Computed values

Compound; Space group; System; Theory; Remark; Result; measured
Cu4TiSe4; P-43m; temperature: 300; Boltzmann equation in PET-MAD, on a structure that the potential relaxed and DFT didn't; -; "MLIP-BTE fraction of phonon thermal conductivity arising from intermode tunneling at 300 K 3 %; 4-phonon scattering normalised by total scattering for heat-transporting modes at 300 K (phonon Boltzmann equation, MLFF) 16 %; phonon mean-free-path at a normalised accumulated thermal conductivity of 0.5 at 300 K (Peierls–Boltzmann equation, ML interatomic potential) 95.0 nm; lattice thermal conductivity along the a axis at 300 K from the Boltzmann transport equation with a machine learning interatomic potential 3.13 W/(m·K); b-axis lattice thermal conductivity at 300 K (machine-learned interatomic potential, phonon BTE) 3.13 W/(m·K); κL along c at 300 K (MLIP-BTE) 3.13 W/(m·K)"; -
sodium tin antimonide (Na4SnSb3); Pmm2; wavelength: 633, thickness: 10; PBE, for the best-conducting or the mean polarisation; -; first plasmon energy Ep (best-conducting or mean polarisation) 1.28 eV; -
Na5PS4Br2; Amm2; -; r2SCAN+rVV10; -; low-frequency dielectric constant 7.2; -
antifluorite Na2Te; -; -; r²SCAN; -; magnetization M 0.00 μ_B/atom; -
α-SnWO4; -; -; HSE; -; theoretical band gap 2.10 eV; band gap 1.7 eV (α, approximate)
intermetallic Ba2PtAu; Amm2; -; r²SCAN; -; formation energy per atom -0.83 eV/atom; -
tantalum chromium hydride (TaCr3H8); Pm-3m; -; r²SCAN; -; magnetization M 0.77 μ_B/atom; -
lanthanum osmium iodide (La2OsI2); R-3m; -; rev-vdW-DF2; -; volume per atom 34.5 Å³ per atom; -
ThAsBr; Pmmn; -; r2SCAN+rVV10; -; formation energy per atom -1.55 eV/atom; -
potassium scandium tungsten oxide (KScW2O8); P-3m1; -; r²SCAN; -; formation energy per atom -2.69 eV/atom; -
Ba2NbSbO6; R3; -; GGA-PBE; -; volume per atom 16.9 Å³ per atom; -
α-ZrNI; Pmmn; -; r²SCAN; or more; heaviest principal electron mass 50 m0; -